Calculated properties

Within HSE, Pt on Zr's site in monoclinic ZrO2 [P21/c] (net spin 1 μB at charge -1 and 0 μB at charge -2, in a metastable form at charge -2) (remark: one charge is never the lowest (negative U); such energies were too low in their lab check) is found to have a vertical optical emission energy, conduction band to defect, charge -1 before capture of 0.35 eV and a vertical absorption energy for exciting an electron from the defect at charge -2 to the conduction band of 2.75 eV.
a shorted capacitor of wurtzite Al0.67Sc0.33N (0001) on Mo(110) and under Ti-ended TiN(111) (8 cation planes thick, ordered alloy with zigzag chains of the rarer cation, bcc Mo and rock-salt TiN strained to fit the film, abrupt single-domain model) was studied in r2SCAN+rVV10 (remark: not checked against measurements; the top electrode is strained by up to 5.6%; such voltages were far off in lab checks, mostly with the wrong sign), where its internal bias voltage at zero displacement field (top minus bottom electron barrier height) equals -0.05 V.